Calculated properties

- Si-Si scission by HF(aq) (Si model cluster: Si(SiH<sub>3</sub>)<sub>2</sub>(OH)-SiH<sub>3</sub>), no further explicit waters, etchant at 1 mol/L, direct path with no adduct: LC-ωPBE-D3(BJ)/SMD//B3LYP-D4 (remark: this method missed its lab check) Gibbs free energy of the reactant complex relative to the separated reactants at 25 °C 4.1 kJ/mol, Gibbs energy of the transition state relative to the separated reactants (Si-F forms, Si-Si breaks and H transfer, 25 °C) 165.7 kJ/mol, G<sub>rel</sub> of the product complex (25 °C, reference: infinitely separated reactants) -93.3 kJ/mol
- aqueous oxidation of the Si-Si bond of SiH2(OH)-SiH2PH2 (a cluster model of phosphorus-doped silicon) by peracetic acid, microsolvated by 3 additional H2O, c(etchant) = 1 mol/L, oxidation in multiple steps: PBE0-D3(BJ)/SMD//B3LYP-D4 (remark: this method missed its lab check) Gibbs free energy of the reactant complex relative to the separated reactants at 25 °C 13.7 kJ/mol, G<sub>rel</sub> of the intermediate (adduct, 25 °C, separated reactants as reference) 70.7 kJ/mol, ΔG(TS2) vs. separated reactants (Si–O forming, Si–Si and O–O breaking, 25 °C) 73.8 kJ/mol, G<sub>rel</sub> of the product complex (25 °C, reference: infinitely separated reactants) -500.3 kJ/mol
- wet-etch step in which aqueous OH⁻ cleaves the SiC or SiCO model cluster Si(OH)<sub>3</sub>-CH<sub>2</sub>SiH<sub>3</sub> at the Si-C bond, no further explicit waters, etchant at 1 mol/L, associative path: ωB97M-V/SMD//B3LYP-D4 (remark: this method missed its lab check; with so few waters the separated reactants lie too high, so the etchant seems too reactive) Gibbs free energy of the reactant complex relative to the separated reactants at 25 °C -46.5 kJ/mol, ΔG<sub>TS1</sub> relative to the sum of the isolated reactants (Si–O bond making, T = 25 °C) 10.4 kJ/mol, G<sub>rel</sub> of the intermediate (adduct, 25 °C, separated reactants as reference) -18.3 kJ/mol, ΔG of TS2 vs. separated reactants (Si–C cleavage + H transfer, 25 °C) 36.3 kJ/mol, G<sub>rel</sub> of the product complex (25 °C, reference: infinitely separated reactants) -118.3 kJ/mol
- the aqueous cleavage of the Si-N bond of Si(NH2)2(OH)-NHSiH3 (a cluster model of silicon nitride) by water (helped by F⁻), 3 further explicit waters, etchant at 1 mol/L, associative path: LC-ωPBE-D3(BJ)/SMD//B3LYP-D4 (remark: this method missed its lab check) Gibbs free energy of the reactant complex relative to the separated reactants at 25 °C 16.6 kJ/mol, ΔG<sub>TS1</sub> relative to the sum of the isolated reactants (Si–O bond making, T = 25 °C) 77.0 kJ/mol, Gibbs free energy of the first intermediate (adduct) relative to the separated reactants at 25 °C 59.8 kJ/mol, free energy of the second transition state (2 hydrogen transfers) with respect to the isolated reactants at 25 °C 59.1 kJ/mol, Gibbs energy ΔG of the 2nd intermediate (addition complex) relative to the infinitely separated reactants at 25 °C 3.1 kJ/mol, free energy of adduct intermediate IM3 with respect to the isolated reactants at 25 °C 54.0 kJ/mol
- aqueous cleavage of the Ti-N bond of Ti(NH2)3-NHTi(NH2)3 (a cluster model of a nitrogen-rich nitride of Ti) by HF2⁻, 3 added explicit waters, c(etchant) = 1 mol/L, via initial addition of the new group to the metal: PBE0-D3(BJ)/SMD//B3LYP-D4 (remark: this method missed its lab check; includes the metal's uptake of water; the metal may hold too few waters; forms with a further bridge, which can be much lower, were left out) Gibbs free energy of the reactant complex relative to the separated reactants at 25 °C -321.1 kJ/mol, ΔG<sub>TS1</sub> relative to the sum of the isolated reactants (Ti–F bond making, T = 25 °C) -300.0 kJ/mol, relative Gibbs energy ΔG of the intermediate (bond uncleaved, incoming non-water group bound to the metal, 25 °C, separated reactants as zero) -338.9 kJ/mol, free energy of the second transition state (Ti–N bond breaking) relative to the isolated reactants at 25 °C -307.1 kJ/mol, G<sub>rel</sub> of the product complex (25 °C, reference: infinitely separated reactants) -363.9 kJ/mol
- the aqueous cleavage of the Si-Ge bond of Si(OH)3-GeH3 (a cluster model of SiGe) by HF2⁻, 3 further explicit waters, etchant at 1 mol/L, associative path: ωB97M-V/SMD//B3LYP-D4 (remark: this method missed its lab check) Gibbs free energy of the reactant complex relative to the separated reactants at 25 °C 10.5 kJ/mol, Gibbs energy of activation for TS1 measured from the separated reactants (Si-F formation and H transfer, 25 °C) 40.2 kJ/mol, Gibbs free energy of the first intermediate (adduct) relative to the separated reactants at 25 °C 29.0 kJ/mol, free-energy change from the separated reactants to the second transition state (Si–Ge bond scission accompanied by hydrogen transfer) at 25 °C 38.3 kJ/mol, G<sub>rel</sub> of intermediate 2 after bond scission and attachment of a new group to the center (25 °C, reference: separated reactants) 16.6 kJ/mol, G<sub>rel</sub> of the product complex (25 °C, reference: infinitely separated reactants) -99.5 kJ/mol
- aqueous cleavage of the Si-F bond of Si(OSiH3)3-F (a cluster model of fluorinated SiO2) by water, associative mechanism, in pure water, 3 extra water molecules treated explicitly: DLPNO-CCSD(T)/CBS//B3LYP-D4 plus ωB97M-V/SMD solvation (remark: this method missed its lab check) Gibbs free energy of the reactant complex relative to the separated reactants at 25 °C 27.8 kJ/mol, ΔG<sub>TS1</sub> relative to the sum of the isolated reactants (Si–O bond making, T = 25 °C) 54.8 kJ/mol, Gibbs free energy of the first intermediate (adduct) relative to the separated reactants at 25 °C 50.1 kJ/mol, free energy of the second transition state (3 hydrogen transfers) with respect to the isolated reactants at 25 °C 74.9 kJ/mol, Gibbs energy ΔG of the 2nd intermediate (addition complex) relative to the infinitely separated reactants at 25 °C 62.0 kJ/mol, free energy of adduct intermediate IM3 with respect to the isolated reactants at 25 °C 74.9 kJ/mol
- aqueous-phase scission of the germanium–silicon bond in GeH<sub>3</sub>-SiH<sub>3</sub> (a molecular model for SiGe) by the F⁻ ion, 3 additional explicit water molecules, 1 M etchant, direct pathway without adduct formation: DLPNO-CCSD(T)/CBS//B3LYP-D4 plus ωB97M-V/SMD solvation (remark: this method missed its lab check) Gibbs free energy of the reactant complex relative to the separated reactants at 25 °C 35.6 kJ/mol, Gibbs energy of the first intermediate relative to the separated reactants (with the bond broken and a new group on the center, 25 °C) 173.1 kJ/mol, G<sub>rel</sub> of intermediate 2 after bond scission and attachment of a new group to the center (25 °C, reference: separated reactants) 171.3 kJ/mol, ΔG(separated reactants → H-transfer TS3) at 25 °C 181.6 kJ/mol, G<sub>rel</sub> of the product complex (25 °C, reference: infinitely separated reactants) 52.2 kJ/mol